First-principles data

Crystal, Symmetry, Case, Method, Remark, Result
La2NiIr (001), "Amm2, no. 38", -, "RPA, on RPBE's structures", -, CO adsorption energy (RPA) -1.75 eV
TmMnO3, Pnma, -, r²SCAN, -, bulk modulus B0 180 GPa
AgGa3(NO2)4(NO3)16, "P1, no. 1", -, HSE06, -, computed minimum direct band gap 1.64 eV
Ca4Zr3O10 (001), "Pbca, no. 61", -, r²SCAN, -, ionization potential (IP) 4.91 eV
La18Mn8AlSb36, "C2, no. 5", -, r²SCAN, the magnetic order is undecided, net magnetization 0.14 μB/atom
Bi4O3(BO3)2, P21/c, -, r²SCAN, -, ε_STH − ε_VBM 1.55 eV; stabilisation energy of the self-trapped hole relative to the delocalised hole 0.613 eV
TaNi9Ge2, P4/mmm, (113) surface, RPBE, -, DFT (RPBE) adsorption energy for H* -0.74 eV; DFT (RPBE) adsorption energy for O* -0.94 eV; RPBE adsorption energy difference E_ads(H) − E_ads(O) 0.21 eV
In2SnSe, "P-3m1, no. 164", -, HSE06, -, computed Eg 0.00 eV
CoPt3O6, Cmmm, -, r2SCAN+U+rVV10, -, mean atomic volume 11.1 Å^3/atom
thortveitite (Sc2Si2O7), C2/m, -, HSE06, with a line 98% as strong at 422 cm⁻¹, position of the strongest Raman peak above 50 cm⁻¹ (HSE06) 440 cm⁻¹
ThPd5Au2 (114), "I4/mmm, no. 139", -, r²SCAN, -, adsorption energy E_ads of C at the r2SCAN level 2.971 eV; CH3 adsorption energy (r2SCAN) 0.70 eV; E_ads(C) − E_ads(CH3) (r²SCAN) 2.27 eV
manganese fluorosilicate (MnSiF6), "R-3, no. 148", -, r²SCAN, -, E_f -3.25 eV atom⁻¹